Simulation summary

Formula  Method  ΔHf [eV atom⁻¹]
Ti₂CCl₂ MXene  r²SCAN+D3(BJ)  -1.67